Simulation summary

Hf3Ti3TeS5Se6 [P3], widely separated impurity pair; HSE06+D3(BJ) (remark: doubtful: it includes the strain energy of another functional's geometry); energy change ΔE on forming the pair from isolated defects: -0.511 eV